First-principles data

TiC [Fm-3m], hydrogen atoms randomly occupying carbon lattice sites, 5.8 per 100 lattice sites, or 12% of the C sites by DFT-PBEsol => typical nearest-neighbour H–H separation 3.06 Å, typical nearest-neighbor distance from H to C 2.96 Å, typical nearest-neighbor distance from H to Ti 2.09 Å, typical nearest-neighbour C–C separation 3.02 Å, typical nearest-neighbor distance from C to Ti 2.06 Å, typical nearest-neighbour Ti–Ti separation 2.96 Å
BPSG with an atomic ratio B:P:Si = 3:2:14 (modeled as Si28B6P4O75), reaction B-O + H2O → B-OH + H-O of one molecule with one B-O bond, at one 1.37 Å bond picked as typical, with the attacked B bonded to 3 O, and the leaving O to 1 B and 1 Si at an angle of 138° to the bond by PBE0-D3(BJ) on r2SCAN+rVV10 geometries (remark: the glass is a bond-switching model) => theoretical Eg(Γ) before the molecule arrives 7.73 eV, theoretical zone-centre energy gap of the cell before the neighbouring molecule reacts 7.72 eV, theoretical E_LUMO − E_HOMO at Γ for the TS cell 7.75 eV, theoretical cell bandgap at the Γ point after the reaction 7.83 eV
isolated neutral He–W atom pair, lowest electronic state found by scalar-relativistic r2SCAN => splitting between the two lowest-energy electron configurations found (R = 0.1 Å) 0.17 eV, splitting between the two lowest-energy electron configurations found (R = 0.125 Å) 0.19 eV, splitting between the two lowest-energy electron configurations found (R = 0.15 Å) 0.26 eV, splitting between the two lowest-energy electron configurations found (R = 0.2 Å) 0.31 eV, splitting between the two lowest-energy electron configurations found (R = 0.25 Å) 0.33 eV, splitting between the two lowest-energy electron configurations found (R = 0.3 Å) 0.38 eV
amorphous In-Zn-O with In:Zn = 2:1, Zn atom (neighbours O at 1.98, 2.04, 2.06, 2.10 and 2.14 Å; nearest metal Zn at 2.85 Å; 2.65 Å from the defect) at interstitial H (charge +1; as a hydroxyl; nearest metals In at 2.6 Å, In at 2.6 Å, Zn at 2.7 Å, Zn at 2.8 Å and Zn at 3.0 Å) by HSE06 on r2SCAN geometries (remark: such values missed their lab check; a learned potential made the glass; includes a lasting rearrangement of the glass) => QCC C_Q for Zn-67 -12.0 MHz, ηQ 0.24
Ir(111)-(2×2) with 0.25 ML of O in fcc sites, C atom (bonded to O and 2 C, and to O of the surface) of intact adsorbed hexafluoroacetylacetone (enol), coverage 0.98 per nm² by r2SCAN+rVV10 (remark: a bond of the surface opens) => C–O bond length 1.49 Å, d_C-C 1.55 Å, C–O bond length to the surface 1.33 Å, height along the surface normal, measured from the adsorbate-free slab's topmost heavy atom 1.3 Å
Si0.5Ge0.5(100)-(2×1), with one H on each dimer atom, band of the antisymmetric Hf-Cl stretch of Cl bonded to Hf (2 modes per cell) at the reacting site after the step Si-H* + HfCl4 → Si-HfCl3* + HCl, 1.2 nm² cell by r2SCAN+rVV10 (remark: one random arrangement of the alloy; the product may have lower forms) => mean bond distance of the stretching bonds 2.304 Å, longitudinal Cartesian force constant between the bonded atoms 16.0 eV/Å²
polar o-ZrO2 with 6.25% of the cations replaced by Y and 1.56% of the O sites left vacant as compensation, (001) film at +2% biaxial strain, one quasi-random Zr30Y2O63 cell, single domain, axis 1 the long one and 3 along the polarization as counted from fluorite by DFT-PBEsol (remark: not checked against measurements) => elastic constant C11 244 GPa, elastic constant C22 335 GPa, elastic constant C33 325 GPa, elastic constant C23 106 GPa, elastic constant C13 77 GPa, elastic constant C12 79 GPa
WC [P-6m2], chlorine atoms randomly occupying carbon lattice sites, 2.9 per 100 lattice sites, or 6% of the C sites by r2SCAN on PBEsol geometries => approximate W share of the projected DOS at the Fermi level 98 %, approximate C share of the projected DOS at the Fermi level 2 %, approximate Cl share of the projected DOS at the Fermi level 0.0 %
gaseous Au(OH), name: hydroxogold by ωB97X-D3(BJ) => zero-point energy 0.333 eV
Si, substitutional Mg atom (Mg_Si), net spin 3 μB at charge +1 and 2 μB at charge 0 by r2SCAN + one-dimensional multiphonon theory with HSE06 coupling (remark: the spin is unsure; one charge would lose its carrier to a band; such values missed their lab check badly, and real capture can be far faster) => hole-capture cross section of the 0 charge state at 300 K, direct multiphonon process 2e-15 cm²
a 3-atom Ag cluster on bare TiN(100), unreacted with the surface by DFT-PBEsol (remark: the same calculation in r2SCAN+rVV10 missed its lab check) => energy of the heaped or upright form less the flat-lying form 0.41 eV
non-crystalline InGaZnO4, In atom (neighbours O at 2.10, 2.13, 2.15, 2.18, 2.29 and 2.31 Å; nearest metal Zn at 3.10 Å; 4.4 Å from the defect) at an O vacancy holding one H (charge 0; as H on metal; the missing O was bonded to 1 In, 1 Ga and 1 Zn; nearest metals Ga at 1.6 Å, In at 1.8 Å, Ga at 2.6 Å, Ga at 3.5 Å and Ga at 3.6 Å) by DFT-r2SCAN (remark: not checked against measurements; a learned potential made the glass; the structure isn't a minimum in HSE06; this method's Ga and In couplings were 30 to 70% too small in two measured radicals; the isotropic part lacks core polarization; this form is never the stable one in HSE06) => isotropic part of the ¹¹⁵In hyperfine tensor 75.6 MHz, smallest-magnitude eigenvalue of the In-115 hyperfine matrix 74.0 MHz, ¹¹⁵In A-tensor principal value (middle by absolute value) 74.3 MHz, largest-magnitude principal value of the ¹¹⁵In hyperfine tensor 78.4 MHz